Calculated properties

At the r2SCAN level, diffusion of Ga along the Σ11 (113)[11̄0] symmetric tilt GB in fcc Cu (remark: this method missed its lab check) shows an E_seg relative to the most stable bulk Cu site (negative = bound) of -0.11 eV.